First-principles data

According to HSEsol, tetragonal CuPN2 (space group I-42d) has a calculated largest E_g near the Fermi energy of 3.293 eV and a calculated ε(lowest unoccupied) − ε(highest occupied) of 3.293 eV.

According to r2SCAN, a germanium atom occupying a gallium lattice site (Ge_Ga) (site 3 of 3) in triclinic Ga3In5Sb8 (space group P1) (1 out of 6) has a cell parameter a of 4.549 Å, a b of 7.850 Å, a c-axis length of 15.71 Å, an average bond length at the dopant site (4 nearest neighbors) of 2.744 Å and a per-atom volume change ΔV/V_0 of 0.733 %.

According to PBEsol+U, the (100) surface of Ga2MnWO8 (space group Cmmm) (9.5 Å film) has a largest on-site spin moment of 3.876 μ_B.

At the PBEsol+U level, Ni substituting for W in tetragonal WO3 (space group P4/ncc) (12.5% Ni) (remark: doubtful: the cells may differ in a second way, such as a distortion that only some of them made, so their differences needn't come from the stated change) shows a calculated largest E_g near the Fermi energy of 0.354 eV and a calculated ε(lowest unoccupied) − ε(highest occupied) of 0.000 eV. In experiments on undoped WO3 (phase not stated), the band gap is 2.8 eV (orthorhombic).

According to PET-OMat-S (machine-learned potential), inverse Heusler AlCoFe2 (110) (9.9 Å thin film) has a surface energy γ of 2.2 J/m2.

According to PBEsol, monoclinic ZnSnO2 (space group Pm) has a volume of 15 A^3/atom.

At the PBEsol level, monoclinic Pd3Au4Fe2 (space group C2/m) shows a volume of 15 A^3/atom.

According to r²SCAN+D3(BJ), a free-standing 2D crystal of orthorhombic AgS2 (space group Fmmm) (3 ML) has a cleaving energy of 0.4 J/m2.